Computed values

Task: estimate the r2SCAN (VASP) result for In on Si's site at the extrinsic stacking fault on (111) in cubic Si [Fd3̄m] (defect charge 0, associated charge carrier included, high-doping limit) (remark: not checked against measurements).
Answer: segregation energy (on the site nearest the fault plane, negative if bound) -0.092 eV and segregation energy (on the lowest site near the fault, negative if bound) -0.126 eV

Q: What does r2SCAN+rVV10 give for calcium- and vanadium-codoped wurtzite AlN, with 33.3% and 16.7% of cation sites occupied, respectively (single-domain, fully relaxed Al₂₄Ca₁₆V₈N₄₈ supercell, one special quasi-random structure) (remark: this method missed its lab check)?
A: The piezoelectric constant d33 is 10.6 pm/V, the piezoelectric constant d31 is -7.2 pm/V, the piezoelectric constant d15 is -11.1 pm/V and the piezoelectric constant d33,f of a clamped film (along c) is 4.08 pm/V.